r²SCAN+rVV10 gives CH₄/graphene (freestanding) (coverage 0.77 per nm², intact) a shortest non-bonded adsorbate C to surface C distance of 3.34 Å and a largest C-H bond length change upon adsorption of 0.002 Å.